Simulation summary

compound & space group & theory & compression modulus [GPa] \\
\hline
ScTiN2 & R-3m & r²SCAN & 254 \\